Q: What does TASK on r²SCAN geometries give for α-Ga2O3 (R-3c) with Mo on 1.56% of the Ga sites (6.5×10²⁰ cm⁻³) (periodic array of neutral dopants, at the undoped r2SCAN lattice, no spin-orbit coupling) (remark: not checked against measurements)?
A: The Mo share of the CB edge is 0.2 % and the minority-minus-majority spin splitting of the conduction band minimum (CBM) is 0.019 eV.